When orthorhombic Ba15EuNi16O32 in Pmm2 is calculated with r²SCAN+U, the theoretical density is 6.11 g/cm³ and the energy relative to competing phases is 46 meV per atom.
We ran r²SCAN on monoclinic Ac2AsN in P2_1/m and found that its theoretical density is 8.05 g/cm³, its energy relative to competing phases is 58 meV per atom and its cohesive energy (E_coh) is 5.16 eV/atom.
When La2BC in C2/m is calculated with r²SCAN, the theoretical density is 5.16 g/cm³, the energy relative to competing phases is -40 meV per atom, the cohesive energy (E_coh) is 5.83 eV/atom and the DOS(EF) is 0.69 per eV per atom.
When cubic Sc3Ti13C14 in Pm-3m is calculated with r²SCAN, the theoretical density is 4.56 g/cm³, the energy relative to competing phases is 69 meV per atom, the cohesive energy (E_coh) is 6.84 eV/atom and the DOS(EF) is 0.27 per eV per atom.
When Co8WO4(SO4)7 in Cmm2 is calculated with r²SCAN+U, the theoretical density is 4.20 g/cm³ and the energy relative to competing phases is 18 meV per atom.
We ran r²SCAN+rVV10 on tetragonal SrIr2As2 in I4/mmm and found that its theoretical density is 10.38 g/cm³, its energy relative to competing phases is 19 meV per atom, its cohesive energy (E_coh) is 5.34 eV/atom and its DOS(EF) is 0.40 per eV per atom.
We ran r²SCAN on RuW5N6 in I4/mmm and found that its theoretical density is 13.46 g/cm³, its energy relative to competing phases is 133 meV per atom, its cohesive energy (E_coh) is 6.58 eV/atom and its DOS(EF) is 0.37 per eV per atom.
We ran r²SCAN+rVV10 on tetragonal Ba2La8Al2As2O3 in I4/mmm and found that its theoretical density is 5.97 g/cm³, its energy relative to competing phases is 44 meV per atom, its cohesive energy (E_coh) is 5.18 eV/atom and its DOS(EF) is 0.64 per eV per atom.